Computed values

1. amorphous InGaZnO4 bearing 6.9 OH groups per square nanometer, surface O atom (bonded to 2 H and 2 Zn; donating an H bond to F, donating an H bond to O; 0.1 Å below the adsorbate-free surface's top heavy atom) beside intact adsorbed WF6, adsorption density 0.86 nm⁻²: HSE06 ΔSCF on r2SCAN+rVV10 geometries (remark: its lab check passed, but had no case like this; one small patch, and a learned potential made the glass; the surface is metastable, as it has a lower form; a bond of the surface opens) core-level O 1s binding energy (from the vacuum level of the adsorbate-free surface, calibrated to one measured line) 538.61 eV, core-level O 1s binding-energy shift (relative to the substrate's own line) 4.07 eV
2. amorphous phase of In-Ga-Zn-O with 1:3:6 cation stoichiometry, O vacancy holding two H (charge +1; as two H on metals; the missing O was bonded to 4 Zn; nearest metals Zn at 1.8 Å, Zn at 2.1 Å, Zn at 2.5 Å, Zn at 2.8 Å and Ga at 3.4 Å): r2SCAN (remark: not checked against measurements; a learned potential made the glass; the structure isn't a minimum in HSE06; this form is never the stable one in HSE06) standard deviation of the whole ESR pattern from In, Ga and H hyperfine splittings 11.8 mT, standard deviation of the whole ESR pattern from In, Ga and H hyperfine splittings (without the nucleus that adds most) 7.6 mT, participation ratio of the spin (as a share of a cell of about 150 atoms) 0.062